DFT results

Formula	Case	Method	Remark	Result
Cl substituting for Cu at the Σ5 (210)[001] symmetric tilt grain boundary in fcc Cu	one Cl atom per 0.14 nm² of boundary, pulled along its normal at 0 K with the lateral lattice held, 30-site bicrystal 3.6 Å across at its narrowest with boundaries 12 Å apart, strain counted from the clean bicrystal's length, tension positive	GGA-PBEsol	-	tensile stress at 33.75% strain 15.0 GPa
Σ11 (113)[1-10] symmetric tilt grain boundary in fluorite NiSi2	elongated normal to the grain boundary at 0 K with transverse dimensions constrained, 42-site bicrystal of least width 3.8 Å, boundaries separated by 12 Å, 450 eV plane-wave cutoff, strain based on the clean bicrystal's length, positive values tensile	r2SCAN meta-GGA	not fully relaxed	tensile stress at 13.5% strain 12.0 GPa
K substituting for Au at the Σ7 (321)[-111] symmetric tilt grain boundary in fcc Au	0.32 nm² of GB area per K atom, stretched perpendicular to the GB plane at 0 K, in-plane lattice parameters fixed, bicrystal of 44 sites, 5.1 Å minimum width, GBs 12 Å apart, strain measured from the undoped bicrystal length, tension taken as positive	r2SCAN meta-GGA	a rearranged structure's, as it has already given way in part	tensile stress at 18% strain 5.1 GPa; tensile stress at 21% strain 6.7 GPa; tensile stress at 21.75% strain 7.1 GPa
ideal bcc Mo crystal	T = 0 K, pulled ⊥ (110), fixed transverse lattice, no shear, minimal cell (no slip possible), σ > 0 in tension	RPBE	-	tensile stress at 30% strain 40.8 GPa; tensile stress at 33% strain 40.2 GPa; tensile stress at 36% strain 39.3 GPa